Calculated properties

ZnInGaO$_{4}$ (R3m), As on the Zn site ($\mathrm{As_{Zn}}$), ordered approximant, 1e20 defects/cc, each with charge +3, excl. free-carrier scattering, directional avg. | PBEsol (partly with r2SCAN force constants) + T-matrix and Boltzmann transport (remark: the same calculation in r2SCAN missed its lab check on dopants that give free carriers; the defect's scattering is probably a little low; the real, disordered material conducts heat much less well) | lattice thermal conductivity at 300 K (with only the defect's force-constant change): 16.6 W/(m K)